DFT results

crystal, theory, remark, energy of the quartet relative to the doublet [kJ/mol]
gaseous Rh(CH3CH(CH3)O)F5, PW6B95-D3(BJ)//ωB97X-D3(BJ), "spin-contaminated; a ground state's spin is unsure; a species has a lower, rearranged form", -0.2
gaseous Rh(N(CH3)2)F5, PW6B95-D3(BJ)//ωB97X-D3(BJ), spin-contaminated, 23.3